{"formula": "dissociation of adsorbed CCCHO into adsorbed CHCC and O on Ir(100)", "xc": "RPBE//rev-vdW-DF2", "remark": "not checked against measurements", "ΔrE for separately adsorbed species [eV]": 0.37}
{"formula": "the reaction Al(CH3CH(CH2)CH3)(Cp)* → Al(CH3CH(CH2)CH3)* + (Cp)* on Al-terminated Ni2Al3(10-11)", "xc": "rev-vdW-DF2", "remark": "this method puts whole depositions too far uphill", "ΔrE for separately adsorbed species [eV]": -0.94}